* monoclinic VZr2S4Te2 (space group Cm): BEEF-vdW net magnetization 0.14 μB per atom
* monoclinic IrAg2BaF8 (space group P2/m), +4.5% biaxial strain in the (100) plane: SOGGA net magnetization 0.08 μB per atom
* orthorhombic Pd3Co3Fe (space group Imm2), at 12 GPa: PBEsol net magnetization 1.27 μB per atom
* monoclinic Ga3Cr7 (space group C2/m): r2SCAN (remark: doubtful) net magnetization 0.29 μB per atom
* BiVSe4 (space group C2/m): LDA net magnetization 0.07 μB per atom
* Mo3Pt12Al (space group P4/mmm), on the lattice of Cr3Pt12Al: PBEsol net magnetization 0.24 μB per atom
* rhombohedral Ni3IrV4 (space group R-3m), at 4.5 GPa: r2SCAN (remark: doubtful) net magnetization 0.30 μB per atom
* rhombohedral NiInF6 (space group R-3), spins alternating (10-10) planes: r2SCAN net magnetization 0.00 μB per atom
* tetragonal Mn2NbTi (space group P4/mmm): PBEsol net magnetization 0.09 μB per atom
* rhombohedral PtMnTe (space group R3m), -1.5% uniaxial strain along [1-100]: SOGGA net magnetization 0.00 μB per atom
* trigonal Pt2VSSe5 (space group P3m1): r2SCAN+D3(BJ) net magnetization 0.15 μB per atom
* tetragonal VTa2O6 (space group P4_2/mnm), +3% biaxial strain in the (001) plane, other dimensions held: PBEsol (remark: not the ground state) net magnetization 0.33 μB per atom
* orthorhombic Al5Cr2V2 (space group Immm), +2% biaxial strain in the (001) plane, other dimensions held: PBEsol net magnetization 0.21 μB per atom
* tetragonal Ni2MnV (space group I4/mmm): OFR2 (remark: doubtful) net magnetization 0.57 μB per atom
* orthorhombic Fe8Zr2SiGe3 (space group Amm2), spins alternating (100) planes: HISS net magnetization 0.00 μB per atom
* Nd3FeSn (space group Pm-3m): MVS (remark: doubtful) net magnetization 1.93 μB per atom
* orthorhombic AgAuTi2 (space group Pmm2): r2SCAN net magnetization 0.60 μB per atom
* rhombohedral CrZr3Se6 (space group R-3): PBEsol net magnetization 0.29 μB per atom
* orthorhombic Al5Mn3 (space group Cmmm), +1.5% biaxial strain in the (001) plane, other dimensions held: r2SCAN net magnetization 0.00 μB per atom
* tetragonal Bi2Eu2Yb2O (space group I4/mmm), +4.5% biaxial strain in the (001) plane: HSE06 (remark: 4f moments left out) net magnetization 2.00 μB per atom
* CoRu2Ni2 (space group I4mm): HSE06 (remark: doubtful) net magnetization 1.40 μB per atom
* Fe5GaSi2 (space group I4/mmm), on the lattice of Fe5GaGe2: PBEsol+SOC net magnetization 0.38 μB per atom
* C10H6Cl2CuI4N2 (space group P-1): LDA+U net magnetization 0.04 μB per atom
* Fe2S3N (space group Pm): AM05 net magnetization 0.14 μB per atom